Calculations on TaSi4C5 (P3m1, #156) with DFT (PBEsol) yield a lattice constant a of 3.129 Å and a lattice constant c of 13.11 Å.

With DFT (PBE), we obtain for the (100) facet of ordered Ta0.4Nb0.6N (C2, #5) (5.2 Å thick) an ionization energy of 3.4 eV.

Calculations on the (001) surface of FeSi-type OsSi (P213) (11.9 Å film) with DFT (PBEsol) yield a mean distance to the nearest neighbour of 2.370 Å, a distance between the film's outermost nuclei of 10.70 Å and a shortest distance between two atoms of 2.291 Å.

Calculations on In2TeS2 (Imm2, #44) with PET-OMAD-S (machine-learned potential) yield a volume of 29 Å³/atom.

With HSE06@PBE, we obtain for a sheet of WMoSe3Te (C2/m) (1 layer) a computed smallest direct gap of 1.849 eV.

Calculations on ordered ScAuSn0.5Ge0.5 (P-4m2, #115) with PET-OMat-S (machine-learned potential) yield an elastic constant C44 of 51.86 GPa and a Poisson's ratio (Hill average) of 0.310.

With AM05, we obtain for a neutral missing tellurium atom in NaCl-type indium monotelluride (calculated in a cell of 32 atoms) a density of states within about 0.4 eV of the Fermi level of 0.390 states/eV per atom.

Calculations on the (0001) facet of corundum-type indium oxide (R-3c, #167) (4.8 Å thick) with DFT (PBE) yield an electron affinity of 4.3 eV. Experiment gives In2O3 (Ia-3) an electron affinity of 4.5 eV.

With rev-vdW-DF2, we obtain for a neutral Te vacancy (next to 3 Pb and 3 Sn) in PbCdSnTe3 (P3m1) (24-atom cell, from the pure elements) (remark: doubtful: it includes the strain energy of another functional's geometry) a defect formation energy of 1.9 eV.

Calculations on the (010) facet of SnGeSb2Te5 (Cm, #8) (6.2 Å thick) with DFT (r2SCAN) yield a mean distance to the nearest neighbour of 2.785 Å, a distance between the film's outermost nuclei of 3.603 Å and a shortest distance between two atoms of 2.699 Å.

Calculations on Pt2PdCs2Se4 (Fmmm, #69) with HSE06@PBE yield a computed band gap of 1.7 eV.

With DFT (PBEsol), we obtain for tellurium substituting for arsenic (site 5 of 5) in Al4Ga2PAs5 (P3m1, #156) (1/15 substitution) (remark: doubtful: it includes the strain energy of another functional's geometry) a substitution energy of 1.0 eV.

Calculations on AlTi3N4 (P-43m, #215) with DFT (PBE) yield a density of states within about 0.4 eV of the Fermi level of 0.516 states/eV per atom.

With HSE06@PBE, we obtain for Cd3F2Br4 (I4/mmm, #139) a computed band gap of 2.8 eV.

With PBE+D3, we obtain for the (110) facet of ordered Sn0.5Ge0.5O2 (I41md, #109) (9.4 Å thick) an electron affinity of 6.7 eV.

With DFT (r2SCAN), we obtain for a neutral Ti vacancy in Sr2HfTiO6 (I4/m) (40-atom cell, from the pure elements) a defect formation energy of 17.2 eV.

With DFT (r2SCAN), we obtain for a neutral missing sulfur atom in rocksalt magnesium sulfide (calculated in a cell of 54 atoms) a computed widest gap near the Fermi level of 1.720 eV and a computed gap between filled and empty levels of 1.720 eV.

Calculations on the (100) surface of GeSiN2O (P21) (9.6 Å film) with DFT (PBE) yield a computed band gap of 2.9 eV.

Calculations on a neutral missing germanium atom (site 4 of 5) in ordered Si0.5Ge2.5N4 (Pm, #6) (pure-element reservoirs, 28-atom supercell) with PET-OMat-S (machine-learned potential) yield a defect formation energy of 8.9 eV.

Calculations on the (010) facet of TiGeSi (C2/c, #15) (8.3 Å thick) with DFT-LDA yield a surface energy of 1.8 J/m2.

With DFT (r2SCAN), we obtain for scandium substituting for hafnium in Ir3Hf (Pm-3m, #221) (1/8 substitution) a density of states within about 0.4 eV of the Fermi level of 0.744 states/eV per atom.

With optB88-vdW, we obtain for RuNi3Si8 (Pm-3m, #221) an energy of mixing from NiSi2 and RuSi2 in the Fm-3m structure of -54.72 meV/atom.

Calculations on the (110) facet of fluorite-type lanthanum dihydride (7.9 Å thick) with DFT-LDA yield a work function of 2.1 eV.

With DFT (PBE), we obtain for a neutral Ru vacancy in WRu (P-6m2) (36-atom cell, Ru-rich) (remark: doubtful: it includes the strain energy of another functional's geometry) a defect formation energy of 2.8 eV.

With PBE+D3(BJ), we obtain for a neutral Te vacancy in trigonal Te (P3221) (under +1% of biaxial strain in the (0001) plane, 27-atom cell) a mean outward shift of the defect site's first shell of neighbours of -0.413 Å and a largest shift of a host atom of 0.429 Å.

With PET-OMAD-S (machine-learned potential), we obtain for ordered Na0.75Li0.25H2N (C2, #5) a volume of 11 Å³/atom.

With optB86b-vdW, we obtain for BiSbTe3 (R3m, #160) (remark: doubtful: it includes the strain energy of another functional's geometry) an energy of formation of -0.2 eV/atom.

With DFT (PBE), we obtain for CoNiSi4 (C2/m) (remark: doubtful: it includes the strain energy of another functional's geometry) an energy of formation of -0.4 eV/atom.

With DFT (r2SCAN), we obtain for a neutral B interstitial in Ti4NbN5 (C2/m) (30-atom cell, from the pure elements) a defect formation energy of 4.7 eV.

With PW91, we obtain for the (010) surface of Ta2O5 (Pmmn) (6.6 Å film) (remark: doubtful: it includes the strain energy of another functional's geometry) a surface energy of 0.7 J/m2.

With DFT-LDA, we obtain for a neutral missing tin atom (site 7 of 9) in ordered Sn0.9Si0.1 (Cm, #8) (calculated in a cell of 30 atoms) a density of states within about 0.4 eV of the Fermi level of 0.305 states/eV per atom.

Calculations on a neutral missing nickel atom in Ni2Pt (Immm, #71) (calculated in a cell of 27 atoms) with DFT (PBEsol) yield a mean outward shift of the defect site's first shell of neighbours of -0.018 Å and a largest shift of a host atom of 0.071 Å.